delafossite copper gallium oxide (R3̄m), temperature: 300, mass of: O, mass: 4.0
functional: Boltzmann equation in the hybrid HSE06, with O's mass set to 4
share of the lattice thermal conductivity that is tunnelling between modes at 300 K by the Boltzmann equation in HSE06, with one element's mass changed: 0.22 %
share of the heat-carrying phonons' scattering that is by four-phonon collisions at 300 K by the Boltzmann equation in HSE06, with one element's mass changed: 10.6 %
free path beyond which half of the heat is carried at 300 K by the Boltzmann equation in HSE06, with one element's mass changed: 146.1 nm
lattice thermal conductivity along a at 300 K by the Boltzmann equation in HSE06, with one element's mass changed: 36.74 W/(m K)
lattice thermal conductivity along b at 300 K by the Boltzmann equation in HSE06, with one element's mass changed: 36.74 W/(m K)
lattice thermal conductivity along c at 300 K by the Boltzmann equation in HSE06, with one element's mass changed: 73.47 W/(m K)

Be2SeS (P-4m2), temperature: 300, grain: 20, mass of: S, mass: 79.0
functional: Boltzmann equation in the hybrid HSE06, with S's mass set to 79
share of the lattice thermal conductivity that is tunnelling between modes at 300 K by the Boltzmann equation in HSE06, with one element's mass changed: 0.05 %
share of the heat-carrying phonons' scattering that is by four-phonon collisions at 300 K by the Boltzmann equation in HSE06, with one element's mass changed: 8.3 %
free path beyond which half of the heat is carried at 300 K by the Boltzmann equation in HSE06, with one element's mass changed: 135.2 nm
lattice thermal conductivity along a at 300 K by the Boltzmann equation in HSE06, with one element's mass changed: 119.69 W/(m K)
lattice thermal conductivity along b at 300 K by the Boltzmann equation in HSE06, with one element's mass changed: 119.69 W/(m K)
lattice thermal conductivity along c at 300 K by the Boltzmann equation in HSE06, with one element's mass changed: 113.25 W/(m K)

Cu2 Ga1 O4 Rh1 (P3̄m1), temperature: 300, mass of: Ga, mass: 102.9
functional: Boltzmann equation in the hybrid HSE06, with Ga's mass set to 102.9
share of the lattice thermal conductivity that is tunnelling between modes at 300 K by the Boltzmann equation in HSE06, with one element's mass changed: 0.54 %
share of the heat-carrying phonons' scattering that is by four-phonon collisions at 300 K by the Boltzmann equation in HSE06, with one element's mass changed: 9.1 %
free path beyond which half of the heat is carried at 300 K by the Boltzmann equation in HSE06, with one element's mass changed: 131.6 nm
lattice thermal conductivity along a at 300 K by the Boltzmann equation in HSE06, with one element's mass changed: 32.80 W/(m K)
lattice thermal conductivity along b at 300 K by the Boltzmann equation in HSE06, with one element's mass changed: 32.80 W/(m K)
lattice thermal conductivity along c at 300 K by the Boltzmann equation in HSE06, with one element's mass changed: 40.36 W/(m K)

LuN (Fm-3m), temperature: 300, mass of: N, mass: 6.0
functional: Boltzmann equation in the hybrid HSE06, with N's mass set to 6
share of the lattice thermal conductivity that is tunnelling between modes at 300 K by the Boltzmann equation in HSE06, with one element's mass changed: 0.44 %
share of the heat-carrying phonons' scattering that is by four-phonon collisions at 300 K by the Boltzmann equation in HSE06, with one element's mass changed: 13.3 %
free path beyond which half of the heat is carried at 300 K by the Boltzmann equation in HSE06, with one element's mass changed: 54.3 nm
lattice thermal conductivity along a at 300 K by the Boltzmann equation in HSE06, with one element's mass changed: 35.07 W/(m K)
lattice thermal conductivity along b at 300 K by the Boltzmann equation in HSE06, with one element's mass changed: 35.07 W/(m K)
lattice thermal conductivity along c at 300 K by the Boltzmann equation in HSE06, with one element's mass changed: 35.07 W/(m K)